pair of neutral Ag and Lu atoms in vacuum, pair energy minus the sum of the isolated-atom energies, lowest state found by scalar-relativistic ωB97M-V (remark: not checked against measurements) -> interaction energy ΔE_int at 1.5 Å 24.92 eV, interaction energy ΔE_int at 1.6 Å 15.99 eV, interaction energy ΔE_int at 1.8 Å 6.203 eV, interaction energy ΔE_int at 2 Å 1.789 eV, interaction energy ΔE_int at 2.2 Å -0.324 eV, interaction energy ΔE_int at 2.4 Å -1.344 eV
the gas-phase dissociative electron attachment e⁻ + AlH3(PH3) → AlH2(PH3)⁻ + H by B2GP-PLYP-D3(BJ)//ωB97X-D3(BJ) (remark: not checked against measurements) -> reaction threshold energy from thermochemistry at 0 K 2.83 eV